gas-phase reaction Ti(NHtBu)4 → Ti(NHtBu)3 + NHtBu by PBE0-D3(BJ) -> interatomic distance from titanium to the nitrogen atom of the leaving ligand in the reactant 1.904 Å, total Wiberg-Mayer bond order to the leaving ligand 0.99, relaxed force constant of the breaking bond 295 N/m, Σq_Bader over the atoms of the leaving ligand, reactant state -0.54 e, electronic dissociation energy to frozen fragments 376 kJ/mol
gas-phase reaction Ti(C5Me5)(NEt2)3 → Ti(C5Me5)(NEt2)2 + NEt2 by PBE0-D3(BJ) -> interatomic distance from titanium to the nitrogen atom of the leaving ligand in the reactant 1.936 Å, total Wiberg-Mayer bond order to the leaving ligand 0.94, relaxed force constant of the breaking bond 249 N/m, Σq_Bader over the atoms of the leaving ligand, reactant state -0.52 e, electronic dissociation energy to frozen fragments 326 kJ/mol